Simulation summary

* splitting of a free HfI2 molecule into neutral HfI and I fragments: ωB97M-V//ωB97X-D3(BJ) (remark: not checked against measurements; includes a large, rough spin-orbit shift; spin-contaminated) bond dissociation energy at 0 K 3.72 eV
* splitting of a free RuOBr3 molecule into neutral RuBr3 and O fragments: ωB97M-V//ωB97X-D3(BJ) (remark: not checked against measurements; unsure, as CCSD(T) disagrees) bond dissociation energy at 0 K 3.98 eV
* the gas-phase dissociation butyrolactone → C4H5O2 (SMILES O=C1[CH]CCO1) + H, parent molecule: γ-butyrolactone: PBE0-D3(BJ)//ωB97X-D3(BJ) (remark: not checked against measurements) bond dissociation energy at 0 K 3.84 eV
* splitting of a free InH2F molecule into neutral InHF and H fragments: B2GP-PLYP-D3(BJ)//ωB97X-D3(BJ) (remark: not checked against measurements) bond dissociation energy at 0 K 2.83 eV
* gas-phase dissociation PhEt → Ph + C2H5, parent molecule: ethylbenzene: r2SCAN-D4//ωB97X-D3(BJ) (remark: not checked against measurements) bond dissociation energy at 0 K 3.92 eV
* loss of CO from RhH(CO)2 to give RhH(CO) in the gas phase: PBE0-D3(BJ)//ωB97X-D3(BJ) (remark: not checked against measurements) bond dissociation energy at 0 K 1.74 eV
* gas-phase dissociation Ti(OMe)3 → Ti(OMe)2 + OCH3: B2GP-PLYP-D3(BJ)//ωB97X-D3(BJ) (remark: not checked against measurements) bond dissociation energy at 0 K 4.64 eV
* gas-phase dissociation GaH(OMe)2 → GaH(OMe) + OCH3: PBE0-D3(BJ)//ωB97X-D3(BJ) (remark: not checked against measurements) bond dissociation energy at 0 K 3.63 eV
* the gas-phase dissociation Mo(C2H4)(CO) → Mo(C2H4) + CO: B2GP-PLYP-D3(BJ)//ωB97X-D3(BJ) (remark: not checked against measurements; a ground state's spin is unsure) bond dissociation energy at 0 K 1.23 eV
* splitting of a free SbBr2 molecule into neutral SbBr and Br fragments: ωB97M-V//ωB97X-D3(BJ) (remark: not checked against measurements) bond dissociation energy at 0 K 2.59 eV
* the gas-phase dissociation PMe2(NHtBu) → PMe(NHtBu) + CH3: B2GP-PLYP-D3(BJ)//ωB97X-D3(BJ) (remark: not checked against measurements) bond dissociation energy at 0 K 2.85 eV
* splitting of a free SnH2F2 molecule into neutral SnH2F and F fragments: CCSD(T)//ωB97X-D3(BJ) (remark: not checked against measurements) bond dissociation energy at 0 K 5.12 eV